Calculated properties

Within HSE06-D3(BJ)//r2SCAN+rVV10, the reaction SiF4(g) → SiF3* + F* (dissociative adsorption) at the two atoms of one dimer (bare Si and bare Si) on otherwise passivated Si(001)-(2×1):Cl surface (computational cell spanning 2.36 nm^2) (remark: not checked against measurements) is found to have an adsorption energy before reaction (negative if bound) of -0.36 eV and a reaction energy (from the separated reactants to the product) of -1.81 eV.

The etch step (*O)3Si(SH) + HF(g) → (*O)2SiF(SH) + *OH (HF breaking the Si-O back bond) on α-cristobalite SiO2(101) slab terminated by 4.9 single Si–OH groups per nm² of surface (lateral cell size: 1.63 nm²) was studied in HSE06-D3(BJ)//r2SCAN+rVV10 with a CCSD(T) cluster correction (remark: not checked against measurements), where its adsorption energy before reaction (negative if bound) equals -0.51 eV and its reaction energy (from the separated reactants to the product) equals 0.67 eV.